First-principles data

## Ti4PdCu (space group I422)
PET-OMat-S (machine-learned potential) results
volume: 16 Å³ per atom

## Ni3Au2Zn3 (space group P-4m2), -0.75% uniaxial strain along [001]
DFT (PBEsol) results
volume: 13 Å³ per atom